DFT results

[r2SCAN-D4/SMD//B3LYP-D4] formation of Si(SiH3)3(OP(O)(OH)2) and HCl from H3PO4 and SiCl(SiH3)3 in water, undissociated species, c = 1 mol/L, pure H2O as implicit solvent only (remark: checked against only a few measurements): Gibbs energy of reaction at 25 °C = 24.6 kJ/mol
[DLPNO-CCSD(T)/CBS//B3LYP-D4 plus ωB97M-V/SMD solvation] aqueous reaction H2F2O2Si2 (SMILES F[Si]1(F)O[SiH2]O1) + H2O → SiF2(OH)(OSiH2OH), undissociated species, c = 1 mol/L, pure H2O as implicit solvent only (remark: checked against only a few measurements): Gibbs energy of reaction at 25 °C = -107.8 kJ/mol
[ωB97M-V/SMD//B3LYP-D4] aqueous-phase reaction between H2O2 and Al(OH)2(SbH2)(H2O) forming H2O and Al(OH)2(OSbH2)(H2O), undissociated species, c = 1 mol/L, pure H2O as implicit solvent only (remark: checked against only a few measurements): Gibbs energy of reaction at 25 °C = -433.0 kJ/mol, electronic energy of reaction = -446.5 kJ/mol
[PBE0-D3(BJ)/SMD//B3LYP-D4] the aqueous reaction H2O2 + SiH(GeH3)2(SiH3) → H2O + SiH(GeH3)(SiH3)(OGeH3), undissociated molecules at 1 mol/L in pure water, no explicit solvent (remark: checked against only a few measurements): Gibbs energy of reaction at 25 °C = -385.0 kJ/mol
[DLPNO-CCSD(T)/CBS//B3LYP-D4 plus ωB97M-V/SMD solvation] aqueous reaction HF + H8Si4 (SMILES [SiH2]1[SiH2][SiH2][SiH2]1) → SiH2F(SiH2SiH2SiH3), undissociated species, c = 1 mol/L, pure H2O as implicit solvent only (remark: checked against only a few measurements; the continuum hydrates HF too weakly): Gibbs energy of reaction at 25 °C = -122.6 kJ/mol
[DLPNO-CCSD(T)/CBS//B3LYP-D4 plus ωB97M-V/SMD solvation] aqueous-phase reaction between H2O and Ge(OH)3(SGeH3) forming Ge(OH)4 and SH(GeH3), undissociated species, c = 1 mol/L, pure H2O as implicit solvent only (remark: checked against only a few measurements): Gibbs energy of reaction at 25 °C = 3.5 kJ/mol
[DLPNO-CCSD(T)/CBS//B3LYP-D4 plus ωB97M-V/SMD solvation] transformation of Sn(OH)3(NHSn(OH)3) into Sn(OH)3(OP(O)(OH)2) by aqueous H3PO4 with release of Sn(OH)3(NH2), undissociated species, c = 1 mol/L, pure H2O as implicit solvent only (remark: checked against only a few measurements): Gibbs energy of reaction at 25 °C = -19.3 kJ/mol
[PBE0-D3(BJ)/SMD//B3LYP-D4] aqueous-phase reaction between Si(OH)2(CH3)2 and HF forming SiF(OH)(CH3)2 and H2O, undissociated species, c = 1 mol/L, pure H2O as implicit solvent only (remark: checked against only a few measurements; the continuum hydrates HF too weakly): Gibbs energy of reaction at 25 °C = -41.2 kJ/mol